Calculated properties

[DFT-HSE06] Ni₂PdSe₄ in Cmmm, No. 65: electronic density of states near the Fermi level (within about 0.4 eV) = 0.457 states/eV per atom, maximum zone-centre phonon frequency ω_max of the modelled cell = 262.1 1/cm
[DFT-HSE06] thortveitite-type In₂Ge₂O₇: calculated direct band gap = 3.869 eV [experiment: band gap = 4.43 eV]